Simulation summary

compound & symmetry & functional & V/N [A^3/atom] \\
\hline
zirconium cobalt boride (Zr$_2$Co$_6$B) & Fm$\bar{3}$m & SevenNet-0 (machine-learned potential) & 12.4 \\